formula	space group	system	method	result
Hf2AgZn2	P4/mbm	(100) surface, 10.0 Å film	DFT-HSE06	work function 3.60 eV
Y3Ni6Al2	Im-3m	Zr substituting for Y, 1 in 12	DFT-r2SCAN	substitution energy 0.00 eV